Calculated properties

monoclinic ordered Zn₀.₅Cd₀.₅GePAs (space group C2) was studied in HSE, where its mixing energy relative to CdGePAs and ZnGePAs in the C2 structure equals 9.746 meV per atom.